[DFT (LDA)] orthorhombic ordered Sn₀.₇₅Ge₀.₂₅Se (Cmc2₁): calculated band gap = 0.65 eV
[DFT-PBEsol] orthorhombic In₁₃Bi₃ (Amm2): density of states within about 0.4 eV of the Fermi level = 0.483 states/eV per atom
[MS1] SrCu2SiS4 (I-42m), Sb substituting for Si, 1 in 4 (remark: doubtful: it includes the strain energy of another functional's geometry): substitution energy = 3.14 eV
[hybrid DFT (HSE06)] triclinic Rh₂Pd₁₃ (001) surface (P1̄), 7.6-Å-thick slab: calculated band gap = 0.00 eV